Computed values

Calculations on an O atom (neighbours Ga at 1.88 Å (which has 4 O), Ga at 1.96 Å (5 O), Ga at 2.02 Å (5 O); 2.61 Å from the defect) at an O vacancy (charge +2; the missing O was bonded to 1 In and 2 Ga; nearest metals In at 1.8 Å, Ga at 2.2 Å, Ga at 2.5 Å, In at 3.2 Å and Ga at 3.5 Å) in a-In–Ga–Zn–O with cation ratio In:Ga:Zn = 1:4:1 (1 eV broadening, energy scale calibrated to ZnO's measured peak) with r2SCAN with half a core hole (remark: not checked against measurements; a learned potential made the glass; includes a lasting rearrangement of the glass) yield a cross section at the 1st of 4 maxima in the O K-edge NEXAFS spectrum of 1.20 Mb, a σ_abs at O K-edge peak 2 of 4 of 1.09 Mb, a maximum cross-section of the 3rd of 4 peaks in the O K-edge absorption spectrum of 0.92 Mb and an O K-edge absorption cross section at the 4th of 4 peaks of 0.74 Mb.

Calculations on an O atom (neighbours Zn at 1.92 Å (which has 4 O), Zn at 1.97 Å (4 O), Zn at 1.99 Å (4 O), In at 2.22 Å (6 O); 3.55 Å from the defect) at an O vacancy (charge 0; the missing O was bonded to 4 Zn; nearest metals Zn at 1.6 Å, Zn at 1.7 Å, Zn at 1.8 Å, Zn at 2.4 Å and Zn at 3.4 Å) in In-Zn-O in the amorphous phase (In:Zn at. ratio 1:2) (1 eV broadening, energy scale calibrated to ZnO's measured peak) with r2SCAN with half a core hole (remark: not checked against measurements; a learned potential made the glass) yield a cross section at the 1st of 3 maxima in the O K-edge NEXAFS spectrum of 0.98 Mb, a σ_abs at O K-edge peak 2 of 3 of 0.98 Mb and a maximum cross-section of the 3rd of 3 peaks in the O K-edge absorption spectrum of 0.71 Mb.

With r2SCAN with half a core hole, we obtain for an O atom (neighbours Ga at 1.84 Å (which has 4 O), Zn at 2.05 Å (4 O), Zn at 2.14 Å (4 O), Zn at 2.21 Å (5 O)) in InGaZnO₄ (amorphous, low density, 5.53 g/cm³) (defect-free, quenched sample 5, 1 eV broadening, energy scale calibrated to ZnO's measured peak) (remark: not checked against measurements; a learned potential made the glass) a cross section at the 1st of 3 maxima in the O K-edge NEXAFS spectrum of 1.04 Mb, a σ_abs at O K-edge peak 2 of 3 of 0.98 Mb and a maximum cross-section of the 3rd of 3 peaks in the O K-edge absorption spectrum of 0.88 Mb.

With r2SCAN with a full core hole, we obtain for an O atom (neighbours Zn at 1.92 Å (which has 4 O), In at 2.04 Å (5 O), In at 2.07 Å (6 O), Ga at 2.33 Å (5 O)) in a-In–Ga–Zn–O with cation ratio In:Ga:Zn = 2:1:1 (defect-free, quenched sample 6, 1 eV broadening, energy scale calibrated to ZnO's measured peak) (remark: not checked against measurements; a learned potential made the glass) a cross section at the 1st of 4 maxima in the O K-edge NEXAFS spectrum of 1.00 Mb, a σ_abs at O K-edge peak 2 of 4 of 0.92 Mb, a maximum cross-section of the 3rd of 4 peaks in the O K-edge absorption spectrum of 0.69 Mb and an O K-edge absorption cross section at the 4th of 4 peaks of 0.48 Mb.

With LAK with a full core hole on r2SCAN geometries, we obtain for an O atom (neighbours Ga at 1.84 Å (which has 4 O), Zn at 1.91 Å (4 O), Zn at 1.92 Å (5 O)) in a-In–Ga–Zn–O with cation ratio In:Ga:Zn = 3:2:1 (defect-free, quenched sample 4, 1 eV broadening, energy scale calibrated to ZnO's measured peak) (remark: not checked against measurements; a learned potential made the glass) a cross section at the 1st of 3 maxima in the O K-edge NEXAFS spectrum of 1.08 Mb, a σ_abs at O K-edge peak 2 of 3 of 0.86 Mb and a maximum cross-section of the 3rd of 3 peaks in the O K-edge absorption spectrum of 0.48 Mb.

With r2SCAN with half a core hole, we obtain for an O atom (neighbours Ga at 1.86 Å (which has 4 O), Ga at 1.90 Å (5 O), In at 2.10 Å (6 O)) in In-Ga-O in the amorphous phase (In:Ga at. ratio 1:1) (defect-free, quenched sample 7, 1 eV broadening, energy scale calibrated to ZnO's measured peak) (remark: not checked against measurements; a learned potential made the glass) a cross section at the 1st of 2 maxima in the O K-edge NEXAFS spectrum of 0.92 Mb and a σ_abs at O K-edge peak 2 of 2 of 1.34 Mb.

Calculations on an O atom (neighbours Ga at 1.87 Å (which has 4 O), In at 2.15 Å (5 O), In at 2.18 Å (6 O); 2.6 Å from the defect) at an O vacancy (charge +2; the missing O was bonded to 1 In and 2 Ga; nearest metals Ga at 2.2 Å, In at 2.3 Å, Ga at 2.4 Å, Ga at 3.4 Å and Zn at 3.5 Å) in a-In–Ga–Zn–O with cation ratio In:Ga:Zn = 2:3:1 (1 eV broadening, energy scale calibrated to ZnO's measured peak) with r2SCAN with half a core hole (remark: not checked against measurements; a learned potential made the glass) yield a cross section at the 1st of 4 maxima in the O K-edge NEXAFS spectrum of 1.34 Mb, a σ_abs at O K-edge peak 2 of 4 of 0.99 Mb, a maximum cross-section of the 3rd of 4 peaks in the O K-edge absorption spectrum of 0.92 Mb and an O K-edge absorption cross section at the 4th of 4 peaks of 0.45 Mb.

Calculations on an O atom (neighbours In at 2.03 Å (which has 6 O), In at 2.04 Å (5 O), In at 2.10 Å (5 O)) in In-Zn-O in the amorphous phase (In:Zn at. ratio 5:1) (defect-free, quenched sample 3, 1 eV broadening, energy scale calibrated to ZnO's measured peak) with r2SCAN with a full core hole (remark: not checked against measurements; a learned potential made the glass) yield a cross section at the 1st of 3 maxima in the O K-edge NEXAFS spectrum of 0.99 Mb, a σ_abs at O K-edge peak 2 of 3 of 0.87 Mb and a maximum cross-section of the 3rd of 3 peaks in the O K-edge absorption spectrum of 0.41 Mb.

With r2SCAN with half a core hole, we obtain for an O atom (neighbours In at 2.09 Å (which has 5 O), In at 2.22 Å (6 O), In at 2.24 Å (6 O), In at 2.25 Å (6 O)) in a-In–Ga–Zn–O with cation ratio In:Ga:Zn = 10:1:1 (defect-free, quenched sample 5, 1 eV broadening, energy scale calibrated to ZnO's measured peak) (remark: not checked against measurements; a learned potential made the glass) a cross section at the 1st of 2 maxima in the O K-edge NEXAFS spectrum of 1.36 Mb and a σ_abs at O K-edge peak 2 of 2 of 1.05 Mb.

With r2SCAN with a full core hole, we obtain for an O atom (neighbours Zn at 2.08 Å (which has 5 O), In at 2.11 Å (6 O), In at 2.11 Å (5 O), In at 2.50 Å (6 O)) in In-Zn-O in the amorphous phase (In:Zn at. ratio 2:1) (defect-free, quenched sample 5, 1 eV broadening, energy scale calibrated to ZnO's measured peak) (remark: not checked against measurements; a learned potential made the glass) a cross section at the 1st of 3 maxima in the O K-edge NEXAFS spectrum of 1.20 Mb, a σ_abs at O K-edge peak 2 of 3 of 0.85 Mb and a maximum cross-section of the 3rd of 3 peaks in the O K-edge absorption spectrum of 0.56 Mb.

With r2SCAN with a full core hole, we obtain for an O atom (neighbours In at 2.07 Å (which has 5 O), In at 2.14 Å (4 O), In at 2.20 Å (6 O); 2.36 Å from the defect) at an O vacancy (charge +2; the missing O was bonded to 4 In; nearest metals In at 2.2 Å, In at 2.5 Å, In at 2.5 Å, In at 2.6 Å and In at 3.1 Å) in a-In–Ga–Zn–O with cation ratio In:Ga:Zn = 4:1:1 (1 eV broadening, energy scale calibrated to ZnO's measured peak) (remark: not checked against measurements; a learned potential made the glass) a cross section at the 1st of 4 maxima in the O K-edge NEXAFS spectrum of 1.05 Mb, a σ_abs at O K-edge peak 2 of 4 of 0.63 Mb, a maximum cross-section of the 3rd of 4 peaks in the O K-edge absorption spectrum of 0.76 Mb and an O K-edge absorption cross section at the 4th of 4 peaks of 0.47 Mb.

With LAK with a full core hole on r2SCAN geometries, we obtain for an O atom (neighbours Zn at 1.87 Å (which has 3 O), In at 2.17 Å (6 O), In at 2.20 Å (5 O), In at 2.25 Å (5 O); 2.56 Å from the defect) at an O vacancy (charge +2; the missing O was bonded to 2 In, 1 Ga and 1 Zn; nearest metals In at 2.4 Å, In at 2.5 Å, Zn at 2.6 Å, Ga at 2.8 Å and Zn at 2.9 Å) in amorphous In-Ga-Zn oxide (In:Ga:Zn = 2:1:3) (1 eV broadening, energy scale calibrated to ZnO's measured peak) (remark: not checked against measurements; a learned potential made the glass) a cross section at the 1st of 3 maxima in the O K-edge NEXAFS spectrum of 1.33 Mb, a σ_abs at O K-edge peak 2 of 3 of 0.58 Mb and a maximum cross-section of the 3rd of 3 peaks in the O K-edge absorption spectrum of 0.51 Mb.